First-principles data

[r2SCAN] Ba7O21Ta6 (0001) surface (space group R-3m, No. 166): r2SCAN molecular adsorption energy of H2 = -0.11 eV
[r2SCAN] Cu4La3Sn4 (110) surface (space group Immm, No. 71): r2SCAN molecular adsorption energy of H2 = -0.15 eV